Calculated properties

OH-covered bixbyite-type In2O3(111) with 3.4 nm⁻² bridge-bonded OH, after one-for-one F-for-OH exchange of 0.6 OH nm⁻² (simulation cell with a 1.78 nm² cross-section parallel to the surface) was studied in r²SCAN+rVV10, where its ΔE_vac vs. the unmodified surface (referenced to the potential deep in the slab) equals 0.25 eV.

Within B3LYP-D4/C-PCM with no outer waters, [Cd(H2O2)(OH)2(H2O)2](aq) (distorted square pyramidal, singlet, ligand bound by 1 OH, protonated at O and coordinated O; ligand, in any protonation state: peroxide) is found to have an O–H bond length for the most positively charged H of 0.971 Å, a ZPVE of 260.2 kJ mol⁻¹ and a coordination number of cadmium of 5.

Within r²SCAN with HSE06 band edges, C_{i} in rutile SnO2 (remark: a further charge may be stable; a lower state may be missing) is found to have a minimum stable charge state of 0.00 e.

Within transition-state theory on rev-vdW-DF2//r²SCAN+rVV10 (no better than guessing on published processes), the initial uptake of HfCl4 after the inhibitor butanoic acid (100 Pa; a layer with a one-molecule gap in each cell wherever it stays) on pristine W(110) compared with an amorphous Si3N4 surface carrying 4.3 NH2 and 4.3 NH groups per nm² (p_precursor = 10 Pa) (remark: this method missed its lab check on sticking probabilities; first steps on ideal surfaces, not a film's selectivity; one patch of a glass that a learned potential made; the slab has a lower form; this approach missed its lab check on selectivity; uptake on W(110) is rough) is found to have a log10 of the uptake rate ratio of W(110) to Si3N4 at 250 °C of 8.0.

the reaction CH2NH2* → CHNH2* + H* on Ru(10-11) was studied in r²SCAN+rVV10//rev-vdW-DF2 (remark: the same calculation in rev-vdW-DF2 missed its lab check), where its activation energy (E_a) relative to the adsorbed reactant state equals 0.35 eV.

Within r²SCAN+rVV10, a 6-atom Pt cluster on bare TiN(100) (lowest flat-lying form) is found to have a d_min(Pt-Pt) in the cluster of 2.56 Å, a d_min(Ti_surf) of 2.38 Å, a Q_Bader of the cluster of -2.55 e, a total Hirshfeld spin moment of the cluster of 0.0 Bohr magnetons and an E_adh, frozen free-cluster reference (positive = bound) of 12.41 eV.

An O atom (bonded to 4 In; 3.18 Å from the defect) at interstitial H (charge +1; as a hydroxyl; nearest metals In at 2.6 Å, Zn at 2.6 Å, In at 2.7 Å, In at 2.9 Å and In at 3.0 Å) in amorphous indium-zinc oxide (1:1 In:Zn) was studied in r²SCAN (remark: such values missed their lab check; a learned potential made the glass; includes a lasting rearrangement of the glass), where its ¹⁷O QCC (C_Q) equals 0.84 MHz and its η_Q equals 0.72.

Within PBEsol + Boltzmann transport with a constant relaxation time, RhPb (space group P6/mmm) (r2SCAN structure) (remark: the same calculation in r2SCAN missed its lab check on Hall coefficients for a constant mean free path; so anisotropic that a polycrystal's value can lie far from the mean) is found to have an initial slope dρ_H/dB of the ordinary Hall resistivity for B ∥ a at 295 K (negative if electron-like) of 2.56 ×10⁻¹⁰ m³/C, a R_H (ordinary, B → 0, B ∥ c, T = 295 K, negative if electron-like) of -12.3 ×10⁻¹⁰ m³/C and a direction-averaged initial slope dρ_H/dB of the ordinary Hall resistivity at 295 K (negative if electron-like) of -2.40 ×10⁻¹⁰ m³/C.